First-principles data

Formula & Symmetry & Case & Theory & Electronic DOS in a window of about ±0.4 eV centered on the Fermi energy [states/eV per atom] & Spin polarisation near the Fermi level [%] & Total magnetic moment per cell [μ_B] & Maximum atom-resolved spin moment [μ_B] \\
\hline
La2MnIr3P4 & P-4m2 & Mo substituting for Mn, 1 in 4 & mBEEF & 0.414 & 3.40 & 11.61 & 3.823 \\